First-principles data

Formula & Symmetry & Method & Remark & Magnetic moment [μB/atom] \\
\hline
Ba$_{3}$Pb$_{4}$Te$_{5}$Se$_{2}$ & I4/mmm, No. 139 & r2SCAN+rVV10 & - & 0.00 \\
KFe3O6 & C2/m & r2SCAN+U & the magnetic order is undecided & 0.00 \\